{"compound": "(101) surface of α-cristobalite SiO2 with 4.9 Q³ silanols per nm²", "system": "reaction Mg-O-H* + SiMe3(NMe2) → Mg-O-SiMe3* + HNMe2 (next cycle's ligand exchange; following O-H* + MgCp2 → O-Mg(C5H5)* + CpH and then O-Mg(C5H5)* + H2O → O-Mg(OH)* + CpH; the grafted Mg is bonded to two O and one OH of the surface), in-plane supercell area of 1.63 nm²", "method": "HSE06-D3(BJ)//r2SCAN+rVV10", "remark": "r2SCAN+rVV10 missed its lab check on barriers; a higher saddle may lie on the way; the reference surface relaxed to a lower form; the saddle covers only part of the step; the starting fragment isn't quite the equation's", "activation barrier (from the adsorbed state) [eV]": 0.64, "transition-state energy (relative to the separated reactants) [eV]": -0.42}